| Crystal | Symmetry | Case | Theory | Remark | p-projected spin magnetization within the atom's PAW sphere [electrons] |
|---|---|---|---|---|---|
| α-Al2O3 | R-3c | Ga on Al's site next to Y on Al's site, charge -1, spin 1/2, about C1 symmetry, nucleus: O with 3 Al at 1.83 to 1.97 Å and 1 Ga at 1.88 Å, 1.88 Å from the atom with the most spin | HSE06 hybrid DFT | this charge is never the stable one | 0.025 |
| monoclinic ZrO2 | P21/c | Ti on Zr's site next to Y on Zr's site, charge 0, spin 1/2, about C1 symmetry, nucleus: O with 3 Zr at 2.18 to 2.22 Å and 1 O at 2.33 Å, with the most spin | HSE06 hybrid DFT | a lower, rearranged state exists | 0.601 |
| monoclinic hafnium dioxide | P2_1/c | In-N pair (In(Hf)–N(O)), charge +3, spin 1/2, on the O site with 3 Hf at a mean 2.08 Å, about C1 symmetry, nucleus: N with 2 O at 1.34 to 1.37 Å and 2 Hf at 2.43 to 2.58 Å, part of the defect and with the most spin | HSE06 hybrid DFT | - | 0.482 |
| hexagonal La2O3 | P-3m1 | Ge on La's site, charge -2, spin 1/2, about C1 symmetry, nucleus: O with 1 Ge at 1.94 Å and 3 La at 2.37 to 2.55 Å, 1.94 Å from the atom with the most spin | HSE06 hybrid DFT | this charge is never the stable one | 0.044 |
| wurtzite gallium mononitride | - | B-Mn pair (B(Ga)–Mn(Ga)), charge +1, spin 3/2, about C1 symmetry, nucleus: N with 1 Mn at 1.88 Å and 3 Ga at 2.00 to 2.01 Å, 1.88 Å from the atom with the most spin | HSE06 hybrid DFT | - | -0.092 |